We ran rSCAN on Au2PbSnS5 in #156 and found that its near-Fermi-level density of states (DOS, window half-width ≈ 0.2 eV) is 0.527 states/eV per atom.

When Pt3Zn3AlGe in #38 is calculated with GGA-PBE, the near-Fermi-level density of states (DOS, window half-width ≈ 0.2 eV) is 0.363 states/eV per atom.